Simulation summary

Task: estimate the r2SCAN+U result for Ac₂MnReO₆ (Fm-3m).
Answer: calculated minimum direct band gap 1.84 eV